At the MACE-MPA-0 (machine-learned potential) level, Zr₆Ni₂LiCu₃Al₆ in P6̄ shows a shear modulus (Hill average) of 52.83 GPa, a Young's modulus (Hill average) of 137.1 GPa, a highest zone-centre vibration of the computed cell of 417.2 cm⁻¹, an energy of mixing from Zr3NiCu2Al3 and Zr3NiLi2Al3 in the P-62m structure of 1.732 meV/atom, a Poisson's ratio (Hill average) of 0.298 and a longitudinal speed of sound in a polycrystal of 5.658 km/s.
According to PET-OMat-S (machine-learned potential), Na₂Sb₂Se₃S in Pm has a shear modulus (Hill average) of 19.03 GPa, a Young's modulus (Hill average) of 47.77 GPa, a highest zone-centre vibration of the computed cell of 210.7 cm⁻¹, an energy of mixing from NaSbSe2 and NaSbS2 in the R-3m structure of 4.263 meV/atom, a Poisson's ratio (Hill average) of 0.255 and a longitudinal speed of sound in a polycrystal of 3.584 km/s.